We ran r2SCAN+rVV10 on ZnGa2GeAs4 [I-42m] (temperature: 300) and found that its c-axis κ_lat at 300 K from first-principles Boltzmann transport (r²SCAN) is 27.13 W/mK and its increase in lattice thermal conductivity on isotopic purification at 300 K (dispersion-corrected r2SCAN) is 2.7 %.
When the (01-15) facet of PbZrO3 [R3m] is calculated with r²SCAN, the E_surf is 1.12 J m-2.
When YBiGaSbO7 [Imma] is calculated with r²SCAN, the magnetic moment per atom is 0.00 μB per atom.
We ran r2SCAN+rVV10 on Ba2HfNbO6 [Fm-3m] and found that its largest principal plasma frequency is 3.38 eV.
We ran r²SCAN on ZrNbCN [Pnma] and found that its V/N is 11.7 Å³ per atom.
When CaCr2O7 [P21] is calculated with r²SCAN, the V/N is 19.0 Å³ per atom.
When Sc6Fe16Ga7Sb [I4/mmm] is calculated with r²SCAN, the E_form is -0.22 eV/atom.
We ran r²SCAN on V6CoGa [F4132] and found that its bulk modulus B is 180 GPa.
When GeSi3S8 [P-4] is calculated with r2SCAN+rVV10, the V/N is 22.1 Å³ per atom.
When AgHgCd [I4mm] is calculated with r2SCAN+rVV10, the magnetic moment per atom is 0.00 μB per atom.
When tetragonal scheelite BiVO4 is calculated with DD-r2SCANH with spin-orbit coupling, the energy by which the lowest direct gap exceeds the band gap with the DD-r2SCANH functional is 0.08 eV.
We ran r2SCAN+rVV10 on NiPd2P4S2 [P21/c] and found that its G-modulus is 37 GPa and its elastic modulus (E) is 96 GPa.
When MnP-type PdGe [Pnma] is calculated with r²SCAN, the G-modulus is 53 GPa and the elastic modulus (E) is 141 GPa.
We ran r²SCAN on the (1 1 1) facet of VRu3C [Pm-3m] and found that its E_surf is 2.16 J m-2.
When Co3Ge2Si [P-6] is calculated with r²SCAN, the crystal density is 7.42 g/cc, the formation energy with respect to competing phases is 69 meV/atom, the crystal binding energy relative to isolated atoms is 4.59 eV/atom and the DOS at the Fermi level is 0.26 per eV per atom.
We ran anisotropic Eliashberg theory in r2SCAN on MoGe [P213] (spin-orbit: if heavy) and found that its anisotropic Migdal–Eliashberg critical temperature Tc (r²SCAN, SOC-corrected where applicable) is 9.6 K.